With r²SCAN+rVV10, we obtain for a (1 0 -2)-oriented Ag3CuTeS surface (P21) (remark: perhaps lowered by a distortion) a surface energy of 0.43 J/m².
With r2SCAN, we obtain for the (111) surface of RbLi(NO3)2 (Pc) (remark: perhaps lowered by a distortion) a surface energy of 0.21 J/m².
With r²SCAN+rVV10, we obtain for a (1 0 0)-oriented CdSnSb2 surface (P21/c) a surface energy of 0.40 J/m².
With r2SCAN, we obtain for a (0 0 1)-oriented orthorhombic CaMnO3 surface a surface energy of 1.36 J/m².